Computed values

r²SCAN+rVV10 gives monoclinic TiTaTe4 in C2/m, no. 12 a unscreened plasma energy of free electrons of 3.49 eV, a least unscreened plasma energy over polarisations of 1.46 eV, a lowest plasmon of 18.00 eV, a sunlight absorbed by an opaque piece of 56 %, a daylight through a 10 nm film of 52 % and a width of hyperbolic range of 0.00 eV.
r2SCAN predicts that MgCoSn2 in Cmcm has an elastic constant (C44) of 41.4 GPa, an elastic constant (C55) of 70.7 GPa and an elastic constant (C66) of 34.1 GPa.